At the DFT-HSE06 level, In$_2$AgS$_3$I [Cm, monoclinic] shows a calculated band gap E$_g$ of 1.79 eV.
According to WC, Zn$_4$HgSSe$_4$ [R3m, rhombohedral] (+0.5% biaxial strain in the (10-10) plane) has a calculated band gap E$_g$ of 0.23 eV.
At the TASK level, ScAlN2 [P-4m2] (-1% biaxial strain in the (001) plane) shows a calculated band gap E$_g$ of 3.16 eV.
According to DFT-PBEsol, the Zr-Ti-Zn compound ZrTiZn [P4/mmm, tetragonal] has a calculated band gap E$_g$ of 0.00 eV.
According to HSE12s, NaRbKAs [F-43m] has a calculated band gap E$_g$ of 0.31 eV.
According to r²SCANh, B3As2Sb [Imm2] (+1.2% biaxial strain in the (010) plane) has a calculated band gap E$_g$ of 1.56 eV.
According to DD-r²SCANH+SOC, lutetium gold oxide (LuAuO$_2$) [P6$_3$/mmc, hexagonal] has a calculated band gap E$_g$ of 3.75 eV.
At the DFT-PBEsol level, palladium silver sulfide (Pd$_5$AgS) [P4/mmm, tetragonal] (on the lattice of Pd5AgSe) shows a calculated band gap E$_g$ of 0.00 eV.
At the DFT-HSE06 level, La$_3$CAs [Pm-3m, cubic] shows a calculated band gap E$_g$ of 0.00 eV.
At the TPSSh level, Cd$_6$Te$_5$Se [Cm, monoclinic] shows a calculated band gap E$_g$ of 1.26 eV.
At the M06-SX level, Cd$_2$SSe [Cm, monoclinic] shows a calculated band gap E$_g$ of 1.85 eV.
According to DFT (LDA), the Ni-Pd-In compound NiPdIn$_4$ [P4/mmm, tetragonal] has a calculated band gap E$_g$ of 0.00 eV.